orthorhombic CdBa2S3 [Pnma, orthorhombic]; r2SCAN meta-GGA; formation energy -1.91 eV atom⁻¹